First-principles data

r2SCAN+rVV10 with HSE06 band edges gives P-3m1 TiSe2(0001) on P-4m2 InGaAs2(100) [zincblende (110)] (remark: this method failed a lab check: a barrier's change between two metals on one substrate) an electron barrier height of 0.581 eV and a hole barrier height of -0.0221 eV. r2SCAN+rVV10 with HSE06 band edges gives P-3m1 Sb2Te(0001) on R-3m RbPrSe2(0001) (remark: this method failed a lab check: a barrier's change between two metals on one substrate; 4f levels left out) an electron barrier height of 2.43 eV and a hole barrier height of 0.0857 eV.